r2SCAN+rVV10 run on bare Mo(110), reaction WF6 → WF5* + F* (dissociative adsorption), 1.12 nm² cell (remark: this method missed its lab check on barriers; a barrierless path may exist; a higher saddle may lie on the way; other bonds change too; the saddle covers only a later part of the step; the saddle covers only part of the step) finished: reverse barrier = 1.21 eV
DD-r2SCAN run on low quartz (SiO2), Zr-Li pair (Zr_Si–Li_i), net spin 1 μB at charge 0 and 0 μB at charge -1 (remark: a lower electronic state was found; one vibration describes it poorly; such barriers missed their lab check, and real ones can be far lower) finished: classical electron-capture energy barrier from the crossing of the configuration-coordinate curves, initial charge 0 = 0.13 eV, Marcus-theory energy barrier to electron capture, initial charge 0 = 0.11 eV, nonradiative hole capture barrier in the Marcus approximation, charge state -1 before capture = 2.01 eV
DD-PBE0 on HSE06 geometries run on diamond cubic Si, Cu interstitial (Cu_i), charge 0, spin 1/2, about Td symmetry, nucleus: Si with 4 Si at 2.35 to 2.36 Å, 9.73 Å from the atom with the most spin, mean of 12 alike (remark: probably depends on the cell's size; the isotropic part lacks core polarization) finished: isotropic hyperfine interaction with the ²⁹Si nucleus = -3.41 MHz, silicon-29 dipolar hyperfine coupling constant (A∥ − A_iso)/2 = -0.29 MHz
HSE06 on r2SCAN geometries run on a-In–Ga–Zn–O with cation ratio In:Ga:Zn = 2:1:1, O atom (bonded to 1 In and 2 Ga; 3.00 Å from the defect) at an O vacancy (charge +2; the missing O was bonded to 1 In, 2 Ga and 1 Zn; nearest metals In at 1.9 Å, Ga at 2.2 Å, Zn at 2.2 Å, Ga at 2.3 Å and Zn at 2.9 Å) (remark: such values missed their lab check; a learned potential made the glass) finished: oxygen-17 quadrupolar coupling C_Q = 5.12 MHz
DD-PBE0 on HSE06 geometries run on beta-Ga2O3 in C2/m, Hg on Ga's site, charge 0, spin 1/2, on the Ga site with 6 O at a mean 2.00 Å, about C1 symmetry, nucleus: O with 2 Ga at 1.84 to 1.95 Å and 1 Hg at 2.14 Å, 2.14 Å from the atom with the most spin finished: isotropic part of the ¹⁷O hyperfine tensor = -43.7 MHz, uniaxial hyperfine constant b of the oxygen-17 nucleus (A∥ = a + 2b) = -39.7 MHz, electric quadrupole interaction constant eQV_zz/h of O-17 = 6.88 MHz, Voronoi atomic spin population ρ = 0.234 electrons
HSE06 (relaxed in HSE06) run on an interstitial N2 molecule in amorphous Ga-Zn oxide (Ga:Zn = 1:2), mean over sites beside voids (remark: a learned potential made the glass; not checked against measurements; a lower hop is often missed; one hop doesn't show how mobile it is) finished: lowest single-jump migration energy E_m of N2 (charge 0) = 1.62 eV
hybrid DFT (HSE06) run on monoclinic ZrO2 in P21/c, C on O's site next to Mg on Zr's site, charge 0, spin 1, on the O site with 3 Zr at a mean 2.09 Å, about C1 symmetry, nucleus: O with 1 C at 1.32 Å, 1 Mg at 2.16 Å and 2 Zr at 2.21 to 2.75 Å, 1.32 Å from the atom with the most spin finished: smallest-magnitude principal value of the ¹⁷O hyperfine tensor = 11.4 MHz, principal component of A(¹⁷O) with the second-largest magnitude = -21.0 MHz, largest-magnitude principal value of the ¹⁷O hyperfine tensor = -30.9 MHz, A_iso^core(¹⁷O) = 19.6 MHz
ωB97M-V/SMD//B3LYP-D4 run on reaction of the F⁻ anion with the silicon nitride model compound Si(NH2)3-NH2 to break the Si–N bond under aqueous conditions, 1 further explicit water, etchant at 1 mol/L, associative path (remark: this method missed its lab check; with so few waters the barrier may be far off; ωB97M-V's Si-N barriers are far below those from measured etch rates) finished: Gibbs free energy of activation ΔG‡ at 25 °C for the greatest climb from the reactants or any previously reached minimum = 54.5 kJ mol⁻¹, per-bond log10 TST rate (rate in s⁻¹) for 1 M etchant at T = 25 °C = 3.2, decimal logarithm of the second-order Eyring rate coefficient per bond in dm³ mol⁻¹ s⁻¹ at 25 °C and infinite dilution = 3.2
ωB97X-D3(BJ) run on gas-phase reaction of Rh(C2H4)(acac) with CH3OH to give RhH(C2H4)(CH3O)(acac), acac: acetylacetonate finished: Hirshfeld charge of Rh in the first reactant = 0.33 e, d(O–H) of the reacting bond in the second reactant = 0.96 Å, O–H Mayer bond order in the second reactant (reacting bond) = 0.98, net atomic charge of O in the second reactant from Hirshfeld analysis = -0.26 e
detailed balance with unit sticking on RPBE//rev-vdW-DF2 run on CH2CHCHCCH2 adsorbed on Al/Cu-terminated η2-CuAl(001) (axes b < c < a) (remark: the same calculation in rev-vdW-DF2 missed its lab check on binding energies) finished: log10 k_des(200 °C) in s⁻¹ = 4.9, log10 k_des(300 °C) in s⁻¹ = 7.4, log10 k_des(400 °C) in s⁻¹ = 9.1
ωB97X-D3(BJ) run on gas-phase Nb(N(CH3)2)5 + OH -> Nb(CH3NCH2)(N(CH3)2)4 + H2O finished: ΔS_r(T = 298 K, P = 1 bar) = 37.8 J/(mol K), zero-point energy correction to the reaction enthalpy = -2.6 kJ mol⁻¹
HISS run on cubic C in Fd-3m, Sn-vacancy pair (Sn_C–V_C), net spin 2 μB at charge 0 and 1 μB at charge -1 (remark: such values missed their lab check) finished: PL band width W(0 K) for electron capture by the 0 state = 0.16 eV, free-to-bound emission linewidth at 0 K (hole capture in charge state -1) = 0.16 eV